| crystal | case | method | remark | result |
|---|---|---|---|---|
| hydrogen-passivated Ge(100)-2×1 surface with one hydrogen atom on each dimer atom | etch step (*Ge)2(*GeH)GeH + H2O(g) → (*Ge)2GeH(OH) + *GeH2 (H2O breaking the Ge-Ge dimer bond), 1.28 nm² surface cell | transition-state theory on HSE06-D3(BJ)//r²SCAN+rVV10 | r2SCAN+rVV10 missed its lab check on barriers | log10 of the rate constant in s⁻¹ for reaction from the adsorbed state at 25 °C -11.8; log10 of the rate constant in s⁻¹ for reaction from the adsorbed state at 250 °C -1.7 |
| low-cristobalite SiO2(101) with 4.9 single silanol groups per square nanometre | reaction O-Zr(C5H5)(NMe2)2* + O3 → O-Zr(C5H5)(NMe2)(NMeCH2-OOOH)* (oxidant's insertion; following O-H* + ZrCp(NMe2)3 → O-Zr(C5H5)(NMe2)2* + HNMe2; the grafted Zr is bonded to one O of the surface), 1.63 nm² surface cell | transition-state theory on rev-vdW-DF2//r²SCAN+rVV10 | not checked against measurements; a higher saddle may lie on the way; a lower path may exist; an electron probably moves on adsorption; one determinant describes ozone poorly; the surface has already gained unpaired spins | log10 of the rate constant in s⁻¹ from the adsorbed state at 100 °C 10.4; log10 of the rate constant in s⁻¹ from the adsorbed state at 200 °C 10.7; log10 of the rate constant in s⁻¹ from the adsorbed state at 300 °C 10.9; log10 of the rate constant in s⁻¹ from the adsorbed state at 400 °C 11.0 |
| β-Si3N4(0001) with 6.0 NH2 and 6.0 NH per nm² | reaction N-H* + MnCp2 → N-Mn(C5H5)* + CpH (first ligand exchange), 1.50 nm² cell | transition-state theory on r²SCAN+rVV10 | this method missed its lab check on barriers | log10 of the rate constant in s⁻¹ from the adsorbed state at 100 °C -2.8; log10 of the rate constant in s⁻¹ from the adsorbed state at 200 °C 0.5; log10 of the rate constant in s⁻¹ from the adsorbed state at 300 °C 2.7; log10 of the rate constant in s⁻¹ from the adsorbed state at 400 °C 4.2 |
| Si(100)-(2×1), with one Br on each dimer atom | etch step (*Si)2(*SiBr)SiBr + Cl(g) → (*Si)2SiBrCl + *SiBr• (Cl• breaking the Si-Si dimer bond), 1.18 nm² cell | transition-state theory on HSE06-D3(BJ)//r²SCAN+rVV10 | this method missed its lab check on barriers; a barrierless path may exist; semilocal DFT tends to lower or remove radicals' barriers | log10 of the rate constant (s⁻¹) from the adsorbed state at 25 °C 5.2; log10 of the rate constant (s⁻¹) from the adsorbed state at 250 °C 8.3; log10 of the rate constant (s⁻¹) from the adsorbed state at 600 °C 10.0 |